hexagonal Sc$_2$GeTe in No. 194, substitutional Sb impurity at the Ge site (Sb$_{Ge}$), sublattice concentration 1/8 by r2SCAN+rVV10 (remark: doubtful: it includes the strain energy of another functional's geometry) -> substitutional energy -0.43 eV
rhombohedral Fe$_3$IrSi$_4$ in No. 146, substitutional Al impurity at the Si site (Al$_{Si}$) (next to 6 Fe, 1 Ir and 6 Si), sublattice concentration 1/16 by HSE06 (remark: doubtful) -> substitutional energy -0.29 eV
defect chalcopyrite manganese thiogallate, substitutional Sn impurity at the Ga site (Sn$_{Ga}$) (site 1 of 2), sublattice concentration 1/10 by LDA (remark: doubtful: it includes the strain energy of another functional's geometry) -> substitutional energy 1.36 eV
tetragonal Co$_2$HfSi$_2$ in No. 139, substitutional Zn impurity at the Co site (Zn$_{Co}$), sublattice concentration 1/10 by vdW-DF2 -> substitutional energy 1.85 eV